Task: estimate the r2SCAN+rVV10, harmonic result for Ag2CdSnTe4 (silver cadmium tin telluride) (I-4, tetragonal).
Answer: min ω_opt(Γ) (r2SCAN, < 0 if imaginary) 23 1/cm, r2SCAN maximum zone-center phonon frequency without the nonanalytic correction 180 1/cm, softest cell-doubling zone-boundary phonon in r2SCAN (imaginary frequencies given as negative) 22 1/cm, largest imaginary phonon frequency (r2SCAN, given as negative, 0 if none) 0 1/cm, max. phonon freq. (r2SCAN) 187 1/cm and ⟨ω_ph⟩ (r2SCAN) 101 1/cm